Computed values

r2SCAN on HSE06 geometries run on diamond cubic Si (Fd-3m), Sn substitutional adjacent to an interstitial Cr atom, spin-5/2 center with charge +1 and roughly C_2v symmetry finished: net spin on all the Cr atoms = 3.77 electrons, net spin on all the Si atoms = 1.18 electrons, net spin on all the Sn atoms = 0.05 electrons